With ωB97M-V/SMD//B3LYP-D4 with no outer waters, we obtain for [Zn(C3H4N2)2(OH)(H2O)2]⁺(aq) (trigonal bipyramidal, singlet, ligand bound by 2 ring N, protonated at ring N ×2; ligand, in any protonation state: pyrazole) a lowest Wiberg bond order from Zn to the ligand's ring N of 0.16, a highest Wiberg bond order from Zn to the ligand's ring N of 0.17, a zinc–hydroxo Wiberg bond order (WBO) of 0.25, a lowest Zn–O(H2O) WBI of 0.05 and a highest Wiberg bond index (WBI) between Zn and a coordinated water molecule of 0.07.